hydroxylated α-Al2O3(0001), with 15.3 bridging OH per nm², reaction O-H* + AlMe2Cl → O-AlMe2* + HCl (first ligand exchange), 1.37 nm² cell by r2SCAN+rVV10 => post-step minus pre-step surface dipole moment per cell (outward positive, any released gas excluded) -0.74 e Å